[r2SCAN+rVV10] RbSrInCl6 in P-31c: quadrupole coupling size (Sr) = 23.6 MHz, highest NQR line (Sr) = 3.93 MHz, field gradient Vzz (In) = -0.35 ×10²¹ V/m², field gradient's asymmetry (In) = 0.00, quadrupole coupling size (In) = 6.50 MHz, highest NQR line (In) = 1.08 MHz